Calculated properties

NbFeB [P-62m] | DFT (r2SCAN) | bulk modulus: 238 GPa